Simulation summary

## La2CuInS5 (Pnma)
DFT (r2SCAN) results
remark: without LO-TO splitting
highest-frequency Γ mode without LO–TO splitting: 331 cm^-1

## AgS2 (C2/m)
r2SCAN+rVV10 results
remark: without LO-TO splitting
highest-frequency Γ mode without LO–TO splitting: 545 cm^-1

## BaAl₂GeS₆ (P1)
DFT (r2SCAN) results
remark: signs depend on the cell's orientation
61 component of the linear electro-optic tensor r: 1.57 pm/V
32 component of the linear electro-optic tensor r: -1.53 pm/V
12 component of the linear electro-optic tensor r: 1.44 pm/V
42 component of the linear electro-optic tensor r: 1.29 pm/V
23 component of the linear electro-optic tensor r: 1.20 pm/V
51 component of the linear electro-optic tensor r: -1.08 pm/V

## SrNb₂V₂O₁₁ (Cm)
DFT (r2SCAN) results
powder SHG coefficient: 2.01 pm/V
largest second-harmonic generation d coefficient for all-parallel polarisations: 3.75 pm/V
Miller's delta: 0.045 pm/V

## InS (R-3m)
r2SCAN+rVV10 results
square root of the per-axis mean-square displacement (MSD) of In at 298 K: 0.118 Å
square root of the per-axis mean-square displacement (MSD) of S at 298 K: 0.115 Å

## Ni3Sn-type ZrNi₃
DFT (r2SCAN) results
F_vib including zero-point energy at 50 K: 35 meV atom⁻¹
F_vib including zero-point energy at 100 K: 33 meV atom⁻¹
F_vib including zero-point energy at 200 K: 18 meV atom⁻¹
F_vib including zero-point energy at 298 K: -7 meV atom⁻¹
F_vib including zero-point energy at 600 K: -127 meV atom⁻¹
F_vib including zero-point energy at 1000 K: -345 meV atom⁻¹

## SrCaF₂ (R3̄m)
DFT (r2SCAN) results
remark: without LO-TO splitting
highest-frequency Γ mode without LO–TO splitting: 317 cm^-1

## BaB2S4 (Cc)
DFT (r2SCAN) results
mean on-site force constant Φii of Ba: 53 N/m
mean on-site force constant Φii of B: 287 N/m
mean on-site force constant Φii of S: 199 N/m

## Sr₃FeN₃ (P6₃/m)
DFT (r2SCAN) results
F_vib including zero-point energy at 50 K: 50 meV atom⁻¹
F_vib including zero-point energy at 100 K: 47 meV atom⁻¹
F_vib including zero-point energy at 200 K: 33 meV atom⁻¹
F_vib including zero-point energy at 298 K: 9 meV atom⁻¹
F_vib including zero-point energy at 600 K: -101 meV atom⁻¹
F_vib including zero-point energy at 1000 K: -305 meV atom⁻¹

## BaZnSnF₆ (P3)
DFT (r2SCAN) results
powder SHG coefficient: 0.34 pm/V
largest second-harmonic generation d coefficient for all-parallel polarisations: 0.74 pm/V
Miller's delta: 0.057 pm/V

## Sr2CoTaO6 (Fm-3m), electrons
r2SCAN+U+SOC results
thermoelectric power at 600 K and a carrier density of 1e+18 cm⁻³: -732 μV K⁻¹
thermoelectric power at 600 K and a carrier density of 1e+19 cm⁻³: -534 μV K⁻¹
thermoelectric power at 600 K and a carrier density of 1e+20 cm⁻³: -336 μV K⁻¹
thermoelectric power at 600 K and a carrier density of 1e+21 cm⁻³: -143 μV K⁻¹

## Ce₃MnGaS₇ (P6₃), temperature: 600 K
DFT (r2SCAN) results
phonon frequency at 50% of cumulative κ_lat (grain size 100 nm): 37 cm^-1
phonon frequency at 90% of cumulative κ_lat (grain size 100 nm): 99 cm^-1

## niobium dioxide (P2₁/c), negative charge carriers (e⁻)
r2SCAN+SOC results
remark: The undoped crystal's own electrons and holes change the coefficient by 10 μV/K or more up to 10¹⁹ per cm³ at 600 K and up to 10²⁰ at 900 K, and the second set's often at heavier doping and lower temperature too. Those values hang on the gap, and on giving electrons and holes the same relaxation time. r2SCAN usually makes a gap too narrow. HSE06 gives these bands a gap of 1.16 eV
thermoelectric power at 900 K and a carrier density of 1e+18 cm⁻³: -242 μV K⁻¹
thermoelectric power at 900 K and a carrier density of 1e+19 cm⁻³: -261 μV K⁻¹
thermoelectric power at 900 K and a carrier density of 1e+20 cm⁻³: -289 μV K⁻¹
thermoelectric power at 900 K and a carrier density of 1e+21 cm⁻³: -148 μV K⁻¹

## monoclinic Y₂MoO₆, temperature: 600 K
DFT (r2SCAN) results
frequency at which the normalised accumulated lattice thermal conductivity reaches 50%: 62 cm^-1
frequency at which the normalised accumulated lattice thermal conductivity reaches 90%: 300 cm^-1

## YAB (yttrium aluminum borate) (R32)
DFT (r2SCAN) results
a-axis thermal pressure coefficient at room temperature: 1.8 MPa/K
temperature derivative of thermal pressure in the b direction at room temperature: 1.8 MPa/K
compressive thermal stress along c per unit temperature rise in a fixed cell at room temperature: 2.9 MPa/K

## BaCaMgBi₂ (Cmc2₁)
r2SCAN+SOC results
remark: The undoped crystal's own electrons and holes change the coefficient by 10 μV/K or more up to 10¹⁸ per cm³ at 300 K, up to 10¹⁹ at 600 K and up to 10²⁰ at 900 K, and the second set's often at heavier doping and lower temperature too. Those values, of which some even have their sign reversed, hang on the gap, and on giving electrons and holes the same relaxation time. r2SCAN usually makes a gap too narrow. HSE06 gives these bands a gap of 0.11 eV
Sc (undoped, 300 K): 195 μV K⁻¹
Sc (undoped, 600 K): 146 μV K⁻¹
Sc (undoped, 900 K): 124 μV K⁻¹

## Sr₈P₅F (I4̄)
r2SCAN+rVV10 results
mean atomic volume: 27.4 Å3/atom

## Ag₂AlF₅ (Immm), hole carriers
HSE06+SOC results
remark: The holes are so heavy that they may hop rather than move in bands, which the calculation assumes
thermoelectric power at room temperature and a carrier density of 1e+18 cm⁻³: 736 μV K⁻¹
thermoelectric power at room temperature and a carrier density of 1e+19 cm⁻³: 538 μV K⁻¹
thermoelectric power at room temperature and a carrier density of 1e+20 cm⁻³: 342 μV K⁻¹
thermoelectric power at room temperature and a carrier density of 1e+21 cm⁻³: 164 μV K⁻¹

## LiGe (I4₁/a)
HSE06+SOC results
undoped Seebeck coefficient at room temperature in the density-of-states scattering model: 24 μV K⁻¹
undoped Seebeck coefficient at 600 K in the density-of-states scattering model: 47 μV K⁻¹
undoped Seebeck coefficient at 900 K in the density-of-states scattering model: 50 μV K⁻¹

## β-germanium(IV) nitride
DFT (r2SCAN) results
cv at 298 K: 0.417 J g⁻¹ K⁻¹

## La₂NiGa₁₀ (I4/mmm)
DFT (r2SCAN) results
electron–phonon coupling constant λ: 0.27
proportion of the total e-ph coupling strength λ carried by the three lowest-lying branches: 17 %
superconducting Tc: 0.00 K
anisotropic Tc: 0.00 K
Sommerfeld constant γ including the electron-phonon factor (1 + λ): 8.3 mJ/(K² mol of formula units)
spin-summed Fermi-level DOS: 0.21 per eV per atom

## Hf₃Ni₄Sb₂As₂ (I4̄2m)
DFT (r2SCAN) results
square root of the per-axis mean-square displacement (MSD) of Hf at 0 K: 0.029 Å
square root of the per-axis mean-square displacement (MSD) of Ni at 0 K: 0.040 Å
square root of the per-axis mean-square displacement (MSD) of Sb at 0 K: 0.032 Å
square root of the per-axis mean-square displacement (MSD) of As at 0 K: 0.039 Å

## arcanite (potassium sulphate), negative charge carriers (e⁻)
HSE06+SOC results
maximum S²σ/τ at room temperature: 3.0 ×10¹⁰ W/(m K² s)
maximum S²σ/τ at 600 K: 8.3 ×10¹⁰ W/(m K² s)
maximum S²σ/τ at 900 K: 15 ×10¹⁰ W/(m K² s)

## La5Ru3Al2 (I213)
DFT (r2SCAN) results
ρ(300 K): 200.0 uOhm cm